DFT results

WC gives the (110) face of AuAg₄ [I4/m] (4.5 Å film) a work function Φ of 4.25 eV. HSE06 gives the (112̄0) face of CeGa₂ [P6/mmm] (6.3 Å film) (remark: doubtful) a work function Φ of 3.98 eV. HSE12s predicts that the (112̄0) face of IrRh₂Pt [R3̄m] (5.4 Å film) has a work function Φ of 5.13 eV. r2SCAN gives the (010) face of Mg₄La₂PtPd [Amm2] (6.4 Å film) a work function Φ of 3.19 eV.